First-principles data

We ran r²SCAN+rVV10 on 1L-YOBr/1L-MgAl2S4 and found that its binding energy is 10.2 meV/Å², its spacing is 3.86 Å and its interface dipole is 0.0238 eV.
When 1L-CH/1L-WSi2N4 is calculated with r²SCAN+rVV10, the binding energy is 16.9 meV/Å², the spacing is 2.70 Å and the interface dipole is 0.0686 eV.
We ran r²SCAN+rVV10 on 1L-ZrNI/1L-Mo0.75W0.25S2 and found that its binding energy is 16.6 meV/Å², its spacing is 3.56 Å and its interface dipole is -0.110 eV.
We ran r²SCAN+rVV10 on 1L-In2Se3-tet/1L-PtTeSe and found that its binding energy is 13.8 meV/Å², its spacing is 3.38 Å and its interface dipole is -0.148 eV.
When GeI2 on PtSSe is calculated with r²SCAN+rVV10, the binding energy is 12.1 meV/Å², the spacing is 3.65 Å and the interface dipole is -0.0965 eV.
We ran r²SCAN+rVV10 on YOBr on WS2 and found that its binding energy is 13.6 meV/Å², its spacing is 3.46 Å and its interface dipole is -0.0818 eV.
When WSTe on phosphorene is calculated with r²SCAN+rVV10, the binding energy is 18.8 meV/Å², the spacing is 3.73 Å and the interface dipole is -0.155 eV.
When WTe2 on PtSSe is calculated with r²SCAN+rVV10, the binding energy is 15.9 meV/Å², the spacing is 3.69 Å and the interface dipole is -0.119 eV.